Calculated properties

the reaction CH3CH2CH2CH3* → CH3CH2CH2CH2* + H* on Al/Rh-terminated RhAl(110) | rev-vdW-DF2 (remark: not checked against measurements) | reaction energy for separately adsorbed reactants and products 0.29 eV
GaInO4Zn [P2/m], F interstitial (F_i), with its cations ordered, in its lowest form at each charge | r²SCAN (remark: not checked against measurements) | charge-state -1 relaxation volume, Fermi level pinned to the valence band edge 5.8 Å³ | trace of the relaxation volume tensor for q = -1, EF at the CBM 2.7 Å³ | linear strain dependence of the formation energy under in-plane biaxial tension on (001), defect charge -1, Fermi level pinned at the valence band edge -197 meV/% | strain derivative of the defect formation energy under uniaxial tension along [100], charge state -1, Fermi level at the VBM -41 meV/%